Simulation summary

When Ca2Zn2PS2Cl (Imm2) is calculated with OFR2 (remark: doubtful: it includes the strain energy of another functional's geometry), the enthalpy of mixing ΔH_mix from the I4/mmm end members Ca₄PS₂Cl and Zn₄PS₂Cl is 41.99 meV per atom.